First-principles data

At the GGA-PBEsol level, Mg2Cd3S3Te2 [R3m] (remark: without LO-TO splitting) shows a maximum zone-center phonon frequency (no LO-TO splitting) of 362 cm-1.